## In₃GaN₂As₂ (Cm), (010) slab, slab thickness = 5.7 Å
DFT-r2SCAN results
average distance from each atom to its closest neighbor: 2.156 Å
film thickness t from the outermost nuclear positions: 4.859 Å
separation of the closest pair of atoms: 1.844 Å

## Pt₅S₄Se₅Te (P3m1)
r2SCAN+D3(BJ) results
lattice parameter along the a axis: 3.684 Å
lattice parameter c: 26.05 Å

## Ru₂PtAl₃ intermetallic (Cmmm), neutral Nᵢ, 24-atom host supercell
vdW-DF2 results
density of states N(E) averaged over approximately EF ± 0.4 eV: 0.163 states/eV per atom

## Fe₅Co₃B₄ (iron cobalt boride) (Cm), neutral Va_Co (next to 4 B, 4 Co and 7 Fe), 36-atom host supercell
BEEF-vdW results
density of states N(E) averaged over approximately EF ± 0.4 eV: 0.763 states/eV per atom
degree of spin polarisation around EF: -31.31 %
total spin moment ms of the cell: 38.71 Bohr magnetons
maximum site-projected spin moment: 2.407 Bohr magnetons

## Ca₃Cu₂Ni₂As₄ (calcium copper nickel arsenide) (P3̄m1), Ti_Ca (next to 6 As and 6 Cu), 1-in-9 replacement
DFT-HSE06 results
substitution energy E_sub: 1.65 eV

## Ti₂Rh intermetallic (I4/mmm), Fe_Ti, 1-in-18 replacement
rMS-RPBEl results
remark: doubtful: it includes the strain energy of another functional's geometry
substitution energy E_sub: 1.22 eV

## Ca₄Pd₂Au intermetallic (R3̄m), neutral Va_Pd, 28-atom cell, μi = μi(pure element)
r2SCAN+SOC results
remark: doubtful: it includes the strain energy of another functional's geometry
defect formation energy: 1.56 eV

## PbSn₂SSe₂ (Fmmm)
DFT-r2SCAN results
mean atomic volume: 27.1 Å^3/atom

## MgLu₃Rh₃Zn₂ intermetallic (Amm2)
PET-OMAD-S (machine-learned potential) results
mean atomic volume: 18.0 Å^3/atom

## W2CoNi (C2/m), (010) surface, 5.5 Å film
DFT-PBEsol results
WF: 4.14 eV

## Ta₇Nb intermetallic (I4/mmm), (100) slab, slab thickness = 9.3 Å
vdW-DF2 results
remark: doubtful
density of states N(E) averaged over approximately EF ± 0.2 eV: 1.377 states/eV per atom

## Al₂Zr₂TeSe (P4mm)
DFT-HSE06 results
calculated band gap: 0.00 eV

## Hf₄GaAlN₂ (hafnium gallium aluminum nitride) (P6̄m2), neutral Ga_Al, 32-atom cell, μi = μi(pure element)
r2SCAN-L results
remark: doubtful: it includes the strain energy of another functional's geometry
defect formation energy: -0.07 eV

## Ti₃MoSi₄ (titanium molybdenum silicide) (Pmmm), W_Mo, 1-in-4 replacement
DFT-r2SCAN results
substitution energy E_sub: 0.47 eV

## Sc₂Mn₂Ga₂C (scandium manganese gallium carbide) (C2/m), (010) slab, slab thickness = 4.9 Å
DFT-r2SCAN results
remark: doubtful: the reference from which the result counts may be unsound
surface energy per unit area: 1.58 J/m²

## Ga₂Te₅ (gallium telluride) (I4/m), Mn_Te (4-fold site), 1-in-20 replacement
DFT-PBEsol results
calculated occupied-unoccupied gap: 0.000 eV

## Hf₄ZnInC₂ (hafnium zinc indium carbide) (P6̄m2)
DFT-r2SCAN results
density of states N(E) averaged over approximately EF ± 0.2 eV: 0.453 states/eV per atom

## rock-salt PuSb, (001) slab, slab thickness = 12.3 Å
optB86b-vdW results
density of states N(E) averaged over approximately EF ± 0.2 eV: 4.430 states/eV per atom
degree of spin polarisation around EF: 97.60 %
maximum site-projected spin moment: 5.089 Bohr magnetons

## Y3Ir2NiAl3 (P-62m), (10-10) surface, 17.9 Å film
DFT-PBEsol results
surface energy per unit area: 1.72 J/m²

## Cs₃IrH₆ (cesium iridium hydride) (Fm3̄m), (110) slab, slab thickness = 6.3 Å
DFT-PBEsol results
electron affinity (EA): 1.19 eV

## tetragonal MoGe₂, Pb_Ge, 1-in-18 replacement
r2SCAN+rVV10 results
substitution energy E_sub: 2.04 eV

## Nb₃WMo₂ intermetallic, slab cut parallel to the (010) plane, film thickness ca. 8 Å, Miller indices {100} referred to the underlying tetragonal lattice
DFT-HSE06 results
WF: 3.76 eV

## TiVO₄ (titanium vanadium oxide) (P2₁/m), (010) slab, slab thickness = 7.3 Å
PBEsol+DMFT results
calculated band gap: 1.20 eV

## orthorhombic-II HfO₂, (010) slab, slab thickness = 6.6 Å
DFT-PBEsol results
calculated band gap: 4.77 eV
measured: bulk HfO2 (phase not stated): band gap 5.68 eV